Calculated properties

RbLiTe in P4/nmm, No. 129
functional: r2SCAN+D3(BJ)
remark: doubtful
hole eff. mass (directional harmonic avg.): 0.805 m_e

MnAl5 in P-62m, No. 189, neutral interstitial oxygen, 36-atom cell
functional: BEEF-vdW
remark: doubtful: the moment doesn't fit the electron count, so bands are partly filled on this k-mesh
total spin moment ms of the cell: 0.741 Bohr magnetons
max. atomic spin moment ms: 1.198 Bohr magnetons

TaPt2 in Cmcm, (001) surface, 7.1 Å film
functional: r²SCAN
workfunction: 4.84 eV

(11-20) Hf2Ta2C3 surface in R3m, No. 160, 8.0 Å film
functional: BEEF-vdW
DOS within ~0.2 eV of EF: 0.623 states/eV per atom

(110) SrLa4Ag5 surface in P4/mmm, No. 123, 10.7 Å film
functional: AM05
DOS within ~0.2 eV of EF: 1.131 states/eV per atom

(311) L12 MnNi3 surface in Pm-3m, No. 221, 6.3 Å film
functional: HSE06
remark: doubtful: it includes the strain energy of another functional's geometry
surface energy per unit area: 2.01 J m-2

Rh4NiZn in C2/m, No. 12
functional: PET-OMat-S (machine-learned potential)
bulk modulus B0: 201 GPa

Na2TlNbO4 in I-42m, No. 121
functional: PBEsol
calculated direct band gap: 3.517 eV